Simulation summary

When Sr₈As₅Br [I4̄] is calculated with r²SCAN+rVV10, the valence-band separation Ev1 − Ev2 is 0.00 eV.
When Mg₂CuSn [P2₁/m] is calculated with r2SCAN, the density of states at the Fermi level with spin-orbit coupling is 0.27 per eV per atom.